Computed values

Crystal, Space group, Case, Method, Remark, Result, expt.
Be2STe, I-42d, -, SCAN0, -, calculated minimum direct energy gap 3.834 eV, -
cubic double perovskite Sr2AlTaO6, -, -, DFT-HSE06, -, calculated minimum direct energy gap 5.210 eV; median photon energy of the optical transitions 11.48 eV, -
AgAlS2, P3m1, +0.5% uniaxial strain along [11-20], WC, -, calculated minimum direct energy gap 1.762 eV, "unstrained AgAlS2 (chalcopyrite, I-42d): band gap 3.13 eV"
Ba4SSe3, Cmmm, -, r2SCAN+rVV10, -, calculated minimum direct energy gap 2.329 eV, -
Rb4CuAu3O8, Cm, at 2 GPa, DFT-HSE06, doubtful: two programs disagree under PBEsol, calculated minimum direct energy gap 2.464 eV, -
Na3ClBr2, P-3m1, -, SCAN+rVV10, -, calculated minimum direct energy gap 5.107 eV, -
CCl3F3Ge, C2/m, "+3% uniaxial strain along [100], other dimensions held", DD-r2SCANH, -, calculated minimum direct energy gap 9.433 eV, -
In2GaAlAs4, I-42m, -, HISS+SOC, -, calculated minimum direct energy gap 1.284 eV, -